Simulation summary

HSE12s run on rock-salt scandium monoselenide [#225], +2% biaxial strain in the (001) plane finished: computed bandgap energy = 0.00 eV
MS0 run on Ir2CuPt [Fm-3m] finished: ΔHf = 0.34 eV/atom
MEAM (force field) run on C15 TiCo2 [Fd-3m], +1.8% shear strain between [001] and [110] finished: energy relative to the unstrained structure = 1.209 meV/atom, shear stress = 1.771 GPa
HSE06 hybrid DFT run on WVS2Se2 [#8] finished: computed bandgap energy = 0.00 eV
PET-OMat-S (machine-learned potential) run on Al3NiCoRu [#99] finished: ΔHf = -0.64 eV/atom
rVV10 run on hexagonal Sb2Te, +3% biaxial strain in the (0001) plane, other dimensions held finished: density of states within about 0.2 eV of the Fermi energy = 0.051 states/eV per atom, energy relative to the unstrained structure = 17.29 meV/atom, mean in-plane stress σ∥ (positive = tensile) = 2.583 GPa
DFT (PBEsol) run on ScLiCs2Cl6 [#225] (remark: without LO-TO splitting) finished: highest Γ-point phonon frequency = 299 1/cm
PET-MAD-S 1.6 (machine-learned potential) run on Bi2Sc4AsTe [#65] finished: atomic volume = 25.2 Å^3/atom
r2SCAN meta-GGA run on AlGaPAs [#160], -3% uniaxial strain along [0001] finished: atomic volume = 21.2 Å^3/atom
HSE06 hybrid DFT run on CoAgCuBr4 [#82] finished: volumetric mass density = 4.429 g cm⁻³, average nearest-neighbour interatomic distance = 2.479 Å, a-axis length = 6.104 Å, c-axis lattice parameter = 11.07 Å, mean separation ⟨d⟩ between copper and its 4 closest neighbors = 2.482 Å, mean separation ⟨d⟩ between silver and its 4 closest neighbors = 2.723 Å
DFT (PBEsol) run on Sc5LaO9 [#8], -0.8% uniaxial strain along [010] finished: lowest Γ-point phonon frequency excluding acoustic modes (imaginary reported as negative) = 96.87 1/cm, one-third of the trace of the high-frequency dielectric tensor = 5.064, directionally averaged long-wavelength refractive index = 2.250
WC run on Mn2InGa [P4/mmm] finished: density of states within about 0.2 eV of the Fermi energy = 0.447 states/eV per atom, average Fermi velocity = 4.204 10⁵ m/s, degree of spin polarisation around EF = -22.14 %, maximum local spin moment = 2.470 Bohr magnetons
OFR2 run on Ti2TaSiC4 [#156], -2.4% uniaxial strain along [0001] finished: density of states within about 0.2 eV of the Fermi energy = 0.257 states/eV per atom, energy relative to the unstrained structure = 4.761 meV/atom, applied uniaxial stress (σ > 0 for tension) = -4.611 GPa
MACE-MPA-0 (machine-learned potential) run on Li2KRbSe2 [#99] finished: atomic volume = 26.0 Å^3/atom
DFT (PBEsol) run on AuAlSnS4 [I-4] finished: ΘD (elastic) = 205.1 K
r2SCAN meta-GGA run on PbSnGe2 [#26], -0.8% biaxial strain in the (001) plane finished: lowest Γ-point phonon frequency excluding acoustic modes (imaginary reported as negative) = 28.23 1/cm
r2SCAN meta-GGA run on strontium disilicide (SrSi2) [#212] (remark: without LO-TO splitting) finished: highest Γ-point phonon frequency = 410 1/cm
BLYP run on In4SbPBi2 [#82] finished: atomic volume = 38.2 Å^3/atom
r2SCAN meta-GGA run on PtMgSrSi2 [#22] finished: a-axis length = 5.986 Å, b lattice parameter = 5.991 Å, c-axis lattice parameter = 10.78 Å, volumetric mass density = 6.238 g cm⁻³, average nearest-neighbour interatomic distance = 2.645 Å, mean separation ⟨d⟩ between platinum and its 4 closest neighbors = 2.590 Å
mBEEF run on MoTaNb2C2 [P3m1] (remark: doubtful: it includes the strain energy of another functional's geometry) finished: ΔHf = -0.44 eV/atom
DFT (PBEsol) run on SrIr3Ga2 [P6/mmm] finished: polycrystalline shear modulus in the Voigt-Reuss-Hill approximation = 79.76 GPa, Hill Young's modulus EH = 206.6 GPa, second-order elastic constant C11 = 258.4 GPa, second-order elastic constant C12 = 94.50 GPa, second-order elastic constant C13 = 130.4 GPa, second-order elastic constant C33 = 298.0 GPa
SCAN0 run on tetragonal germanium dioxide finished: computed bandgap energy = 4.90 eV; vs experimental value: band gap 4.68 eV (rutile)
HSE06 hybrid DFT run on CaBa2S3 [#164] finished: computed smallest direct gap = 3.449 eV
optB88-vdW run on Sn2ZrSe6 [#12] finished: computed bandgap energy = 0.00 eV
DFT-LDA run on TiNbSi2As2 [P4mm] finished: atomic volume = 15.3 Å^3/atom
r2SCAN meta-GGA run on Sc4RuCo [I422] (remark: without LO-TO splitting) finished: highest Γ-point phonon frequency = 257 1/cm
r2SCAN meta-GGA run on In2YCsI6 [#146] finished: direction-averaged hole mass mh (harmonic mean) = 0.674 mₑ, second-order elastic constant C11 = 11.91 GPa, second-order elastic constant C12 = 11.35 GPa, second-order elastic constant C13 = 9.15 GPa, second-order elastic constant C33 = 12.49 GPa, second-order elastic constant C44 = 4.41 GPa
r2SCAN meta-GGA run on RbCuS [I4/mmm], started as I-4m2 (remark: without LO-TO splitting) finished: highest Γ-point phonon frequency = 414 1/cm
r2SCAN meta-GGA run on ZnSrBa2S4 [#10] finished: atomic volume = 27.6 Å^3/atom
r2SCAN meta-GGA run on yttrium monosilicide (YSi) [#63], on the lattice of LuSi finished: average nearest-neighbour interatomic distance = 2.651 Å, Y-site bond length averaged over the 7 nearest neighbours = 2.921 Å
PBEsol+D3(BJ) run on MgCdHg2S4 [Pm] finished: lowest Γ-point phonon frequency excluding acoustic modes (imaginary reported as negative) = 14.06 1/cm
DFT (PBEsol) run on PdV2SrO8 [#147] finished: lowest Γ-point phonon frequency excluding acoustic modes (imaginary reported as negative) = 37.86 1/cm, one-third of the trace of the high-frequency dielectric tensor = 5.842, directionally averaged long-wavelength refractive index = 2.417, optical birefringence (extraordinary minus ordinary) = -0.263